formula  space group  system  method  remark  result
clean iridium (111) surface  -  ordered monolayer of the carboxylic acid C12H25NO2 (R-COOH → RCOO* + ½ H2, R = 11-aminoundecyl), coverage 3.93 molecules nm⁻², 1 per surface cell  rev-vdW-DF2  this kind of calculation missed its lab check  ML thickness (top atom of uncoated substrate to top atom of film, leaving out H) 13.3 Å
reaction Ru(chd)(CO)3* + O* → Ru(CO)3* + cyclo[CH(O)CH2CH2CHCHCH]* on Ru(10-11)  -  chd: 1,3-cyclohexadiene  RPBE//rev-vdW-DF2  this method puts whole depositions too far uphill; a ligand is bound by another atom than usual  ΔE_rxn (species adsorbed separately) 0.52 eV
wurtzite CdS  P63mc  Te on S's site, with the pure elements as reservoirs  rev-vdW-DF2 with HSE06 band edges  not checked against measurements  defect formation energy E^f for a mid-gap Fermi level 0.88 eV; most stable charge state with the Fermi level at midgap 0.00 e
2H-WSe2 (P63/mmc) with Tc on 4.17% of the W sites (6.7×10²⁰ cm⁻³)  -  bulk layered crystal, periodic array of neutral dopants, at the undoped r2SCAN+rVV10 lattice, site symmetry mm2, no spin-orbit coupling  r²SCAN on r²SCAN+rVV10 geometries  not checked against measurements; another form is close in energy, and other methods may prefer it  energy of the conduction-band valley on the K→H line at 0.25 of its length relative to the CB minimum, undoped host 0.255 eV; doping-induced change in the energy of the electron valley at 0.25 along the K→H line above the conduction band edge 0.018 eV; Ev − Ev,K (undoped host) 0.224 eV; Δ(E_VBM − E_K) of the valence valley at K on doping -0.013 eV